First-principles data

| Formula | Space group | System | Functional | Ionization energy [eV] |
|---|---|---|---|---|
| CdI₂ | P3̄m1, trigonal | ultrathin sheet, 1 layer | PBEsol+D3(BJ) | 6.36 |
| KGdS₂ | R3̄m, rhombohedral | (112̄0) facet, 4.0 Å film | PBEsol | 5.05 |